r2SCAN gives CaPd6Sb4 (P-6m2) an ω_p of 3.97 eV, a r.m.s. Fermi speed of 5.60 ×10⁵ m/s, a λ × ρ_0 of 18.2 ×10⁻¹⁶ Ω m², a lowest free-carrier plasma energy of 3.69 eV, a maximum Drude plasma frequency of 4.47 eV and a ρλ product along the best axis of 14.5 ×10⁻¹⁶ Ω m².

r2SCAN+rVV10 predicts that Ca5PbCl12 (C2/m) has a formation energy per atom of -2.5 eV per atom.

r2SCAN gives CaAgZn (Imm2) a partial DOS of Ca 3d states at E_F per eV and Ca atom of 0.57, a partial DOS of Ag 4d states at E_F per eV and Ag atom of 0.034 and a partial DOS of Zn 3d states at E_F per eV and Zn atom of 0.005.

r2SCAN+rVV10 shifted to the HSE06 gap gives Ba2AlSbTe5 (Pnma) a long-wavelength limit of the optical refractive index n_∞ of 2.90, a high-frequency dielectric constant of 8.43, a refractive index at 589 nm of 3.62, an optical birefringence (λ → ∞) of 0.110, a birefringence at a wavelength of 589 nm of 0.262 and a direct absorption edge (α = 1 μm⁻¹) of 2.08 eV.

r2SCAN gives Cs2LiFeH6 (P-3m1) an average volume per atom of 16 Å^3/atom.

r2SCAN gives LaCuGa2Si (Imm2) a ρλ along the worst axis of 36.2 ×10⁻¹⁶ Ω m².

r2SCAN+rVV10 predicts that AuO (C2/m) has a m_h* (DOS) of 2.3 mₑ, an effective density of states at the valence band edge at 300 K of 9e+19 cm^-3 and a ΔE(VB1–VB2) of 1.74 eV.

r2SCAN predicts that ScPt9Sb2 (P4/mmm) has a number of electrons in occupied 3d states per Sc atom of 1.8, a mean energy of the filled scandium 3d states measured from the Fermi level of -3.62 eV, a number of electrons in occupied 5d states per Pt atom of 9.0, a mean energy of the filled platinum 5d states measured from the Fermi level of -3.73 eV, a number of electrons in occupied 5s states per Sb atom of 1.7 and a mean energy of the filled antimony 5s states measured from the Fermi level of -10.73 eV.

r2SCAN+rVV10 gives C17H19MnO2 (P-1) a formation energy per atom of -0.1 eV per atom.

r2SCAN predicts that Y3Mg7Ru (P63/mmc) has an unscreened intraband plasma energy of 3.06 eV, a lowest bare plasma energy over all polarisations of 2.90 eV, an energy of the lowest plasmon mode of 11.73 eV, a LSPR quality factor −ε′/ε″ (λ = 633 nm) of 0.86, an α_s (opaque sample) of 28 % and a visible light transmittance of a 10 nm film of 31 %.

r2SCAN with spin–orbit coupling predicts that Rb2LiInBr6 (Fm-3m) has a r2SCAN+SOC band gap of 2.16 eV.

r2SCAN+U gives Sr2TiWO6 (P-1) an elastic stiffness constant C44 of 23.7 GPa, an elastic stiffness constant C55 of 19.9 GPa, an elastic stiffness constant C66 of 126 GPa, an elastic stiffness constant C14 of 6.2 GPa, an elastic stiffness constant C15 of 9.2 GPa and an elastic stiffness constant C16 of -1.4 GPa.